Crystal	System	Method	Remark	Anharmonic frequency (Morse estimate) [cm-1]
α-cristobalite SiO2(101) slab bearing 4.9 single silanols (≡Si-OH) per square nanometer of surface	band of the free O-H stretch of hydrogen-bonded OH2 bonded to Y (one mode per cell) at the reacting site before the step Y-O-H* + HfCl4 → Y-O-HfCl3* + HCl (earlier: YCp3 binds at O-H and loses Cp as CpH, then H2O replaces the grafted group's Cp with OH, releasing CpH (twice)), 1.6 nm² per periodic cell	r2SCAN+rVV10	such values missed their lab check in r2SCAN+rVV10; one OH had gained or lost an atom beforehand, which the equation doesn't show; noisy force constants; rough for a hydrogen-bonded group	3620
β-Si3N4(0001) with 6.0 NH2/nm² and 6.0 NH/nm²	band of the antisymmetric N-H stretch of weakly hydrogen-bonded NH2 bonded to Si (5 modes per cell) at the reacting site before the step Ru(dmbd)(CO)3 → Ru(dmbd)(CO)2* + CO (dmbd = 2,3-dimethylbutadiene), 1.5 nm² per periodic cell	r2SCAN+rVV10	such values missed their lab check in r2SCAN+rVV10; rough for a hydrogen-bonded group	3441